First-principles data

PBEsol ΔSCF on r²SCAN+rVV10 geometries predicts that a surface Zr atom (bonded to 6 O, and to Br of the adsorbate; 1.5 Å below the adsorbate-free surface's top heavy atom; one of 2 alike) beside intact adsorbed HfBr4 on hydroxylated (1̄11) surface of monoclinic ZrO₂ with 4.5 bridging OH groups per nm² (adsorbed at a surface density of 0.75 × 10¹⁴ per cm²) (remark: its lab check passed, but had no case like this; its calibration, in a metal, may not carry over; a bond of the surface opens; less sure for a transition metal in a compound) has a Zr 3d5/2 BE (vs. E_vac of the adsorbate-free surface, one-point calibration to experiment) of 185.88 eV.

r²SCAN ΔSCF on r²SCAN+rVV10 geometries gives a Zr atom (bonded to 3 N and C, and to 3 Co of the surface) of intact adsorbed ZrCp(NMe2)3 on clean Si-Co-Si trilayer-terminated CoSi₂(111) (adsorbed at a surface density of 0.91 × 10¹⁴ per cm²) (remark: its lab check passed, but had no case like this; partly dissociated, with a bond stretched by over 18%; its calibration, in a metal, may not carry over; less sure for a transition metal in a compound) a Zr 3d5/2 core-level binding energy relative to EF (calibrated against one experimental peak) of 180.53 eV.